the reaction IrCp(CO)2* + H* → Ir(CO)2* + CpH* on Ir(111); rev-vdW-DF2 (remark: the saddle is only one stage's, and another may be higher; a lower path, on which other bonds change too, may exist; DFT didn't follow the whole path); Ir-C separation at the saddle point for the dissociating bond 2.18 Å; dTS(C-H), forming bond 1.62 Å; transition-state imaginary-mode wavenumber with immobile slab atoms, sign dropped 821 cm⁻¹; q_ads(TS), net Bader charge -0.07 e; E_ZPE(TS) − E_ZPE(IS) -0.08 eV